Computed values

* La₄GeBiTe₂ (P2/m, no. 10), Gd_La center (next to 1 Bi, 2 Ge and 3 Te), 1 in 16: PBEsol cell length a 7.799 angstrom, cell parameter along the b axis 4.502 angstrom, lattice constant c 7.844 angstrom, average bond length at the dopant site (6 nearest neighbors) 3.138 angstrom, relative change in volume per atom -0.699 %
* Mg₂ZnAl₃Sb₃Te₃ (Cm, no. 8): WC formation energy from the elements -0.4 eV per atom
* Ba₂Pt₃ (C2/c, no. 15), neutral Va_Pt center (site 1 of 2), 30-atom cell: HISS near-Fermi-level density of states (DOS, window half-width ≈ 0.4 eV) 0.236 states/eV per atom
* Zr₄InGeN₂ (P-6m2, no. 187), (11-20)-oriented surface, 8.1 Å film: MACE-MPA-0 (machine-learned potential) specific surface energy 1.6 J/m2
* W₄MoS₇Se₃ (Cm, no. 8), neutral Wᵢ center, 30-atom cell, from the pure elements: PBEsol (remark: doubtful: it includes the strain energy of another functional's geometry) defect formation enthalpy ΔHf 4.1 eV
* Pb₄Sn₂S₃Te₃ (P3m1, no. 156), Al_Sn center (next to 3 S and 3 Te), 1 in 6: AM05 (remark: doubtful: it includes the strain energy of another functional's geometry) substitutional energy 0.1 eV
* In₃Ga₃As₂Sb₄ (Pmm2, no. 25), Al_Ga center (site 1 of 3), 1 in 6: BEEF-vdW (remark: doubtful: it includes the strain energy of another functional's geometry) substitutional energy 0.0 eV
* Pb₂HgSnTe₃Se (Pm, no. 6): PET-MAD-S 1.6 (machine-learned potential) (remark: doubtful: the cell and its end members may not have kept one structure) alloy formation enthalpy from the P2/m parent compounds Pb₂HgSnTe₄ and Pb₂HgSnSe₄ 1.787 meV per atom
* Ti₂Ta₂NbRu₅ (P4/mmm, no. 123): r²SCAN near-Fermi-level density of states (DOS, window half-width ≈ 0.4 eV) 0.540 states/eV per atom
* MoSi₂ (Pnma, no. 62), Al_Si center (10-fold site), 1 in 16: vdW-DF2 near-Fermi-level density of states (DOS, window half-width ≈ 0.4 eV) 0.205 states/eV per atom
* Hf₃Zr₇Ga₃Sb₃ (P-62m, no. 189): PBEsol near-Fermi-level density of states (DOS, window half-width ≈ 0.4 eV) 0.604 states/eV per atom
* Al₅PSb₂As₂ (Cm, no. 8): PBEsol As–neighbour distance averaged over the 4 closest atoms 2.479 angstrom, Sb–neighbour distance averaged over the 4 closest atoms 2.635 angstrom
* Th2N2Se (P-3m1), (11-20) surface, 4.0 Å film: mBEEF calculated direct band gap 1.913 eV
* FeNiRh4S8 (F-43m): optB88-vdW alloy formation enthalpy from the Fd-3m parent compounds FeRh₂S₄ and NiRh₂S₄ -5.125 meV per atom
* Sn₂SSe₃ (Cm, no. 8), freestanding sheet, 2 layers: TASK (remark: doubtful) electron affinity (EA) 4.8 eV
* SnGe₂SiSe₈ (P2, no. 3): PBEsol harmonic average of the effective mass of holes over crystal directions 0.425 m0, G_VRH 10.77 GPa, modulus of elasticity (Hill average) 26.85 GPa, Poisson's ratio (Hill) 0.246, longitudinal sound velocity vl (polycrystalline) 2.624 km/s, S-wave velocity of the polycrystalline material 1.522 km/s
* K₂SrBe₂F₈ (R-3m, no. 166): HSE06 calculated largest spacing between adjacent energy levels near the Fermi level 9.497 eV, calculated E_gap (HOMO-LUMO) 9.497 eV
* Sr₄Al₅Ga (Amm2, no. 38): HSE06 atomic volume 30 A^3/atom
* YSI (Pmmn, no. 59): LDA (remark: doubtful: it includes the strain energy of another functional's geometry) formation energy from the elements -2.0 eV per atom
* Co₂Ni₂InSb (P-6m2, no. 187): r²SCAN (remark: not the ground state; doubtful) G_VRH 47.94 GPa, modulus of elasticity (Hill average) 129.5 GPa, elastic stiffness constant C11 234.0 GPa, elastic stiffness constant C12 149.4 GPa, elastic stiffness constant C13 58.71 GPa, elastic stiffness constant C33 297.4 GPa
* PbSb2O6 (P-31m): PBEsol elastic stiffness constant C44 40.49 GPa, Poisson's ratio (Hill) 0.305, longitudinal sound velocity vl (polycrystalline) 4.880 km/s, S-wave velocity of the polycrystalline material 2.586 km/s, ΘD (elastic) 351.3 K
* Ga5N2P2As (Imm2): GAM (remark: doubtful) harmonic average of the effective mass of holes over crystal directions 0.259 m0
* SrLa₅In₆ (Immm, no. 71), neutral La_In center (next to 6 In, 6 La and 2 Sr), 24-atom cell: HSE06 near-Fermi-level density of states (DOS, window half-width ≈ 0.4 eV) 0.609 states/eV per atom
* KScO₂ (P6₃/mmc, no. 194), (11-20)-oriented surface, 8.0 Å film: PBEsol E_vac − E_VBM 3.3 eV